Hf2ZrTeS4Se (space group Cm, monoclinic) by BEEF-vdW => alloy formation enthalpy from the Cm parent compounds Hf2ZrS5Se and Hf2ZrTe5Se 3.015 meV/atom